First-principles data

reaction Ir(C2H4)2(acac)* → Ir(CH3C(O)CC(CH3)O)(C2H4)2* + H* on Ir(111) precovered with 7.4 O per nm², 1.61 nm² cell, acac: acetylacetonate by harmonic transition-state theory on r2SCAN+rVV10//rev-vdW-DF2 (remark: the same calculation in rev-vdW-DF2 missed its lab check on clean surfaces' barriers; may be too fast, as any rise to the separated fragments isn't counted) -> log10 k_fwd (s⁻¹) at 200 °C 0.0, log10 k_fwd (s⁻¹) at 300 °C 2.5, log10 k_fwd (s⁻¹) at 400 °C 4.2, log10 of the reactive sticking probability at 300 °C, assuming no blocking by the layer -0.1